First-principles data

- Ba2SrFeS6 (barium strontium iron sulfide) [#87]: PBEsol+DMFT largest long-lived d-shell local moment in the paramagnetic state 3.077 Bohr magnetons, max. d-shell μ_inst 3.308 Bohr magnetons